When BBaClO2 in P21, monoclinic is calculated with optB86b-vdW, the atomic volume is 18.7 Å3/atom.

We ran PBE+D3 on N2S4O4 in P1 and found that its E_form is -0.40 eV per atom.

We ran r²SCAN on VMnNi2Sb2 in P-4m2 and found that its maximum magnetic moment on an individual atom is 3.96 μB, its magnetization is 0.69 T, its absolute spin polarisation at the Fermi level is 97 % and its ferromagnetic stabilization energy relative to the lowest competing magnetic order is 82 meV per magnetic atom.

We ran r²SCAN+U on Fe3Ga2Li5O10 in Pm, monoclinic and found that its atomic volume is 10.8 Å3/atom.

We ran r²SCAN on LaMnZnGe2 in I-4m2 and found that its density is 6.83 g/cm^3, its energy of cohesion is 3.88 eV per atom and its total density of states (TDOS) at E_F is 0.273 per eV per atom.

We ran r²SCAN on BiNi2O10Sr5 in I4/mmm, tetragonal and found that its net spin moment is 0.06 μ_B/atom.

When Au7Ga3Ni2 in P4/mmm, tetragonal is calculated with r²SCAN, the net spin moment is 0.00 μ_B/atom.

We ran HSE on AsHg3ISe in P3, trigonal and found that its computed VBM–CBM gap is 2.19 eV.